First-principles data

## CoNi4Al5 in C2/m, (100) surface, 11.7 Å film
HSE results
density of states N(E) averaged over approximately E_F ± 0.2 eV: 0.360 states/eV per atom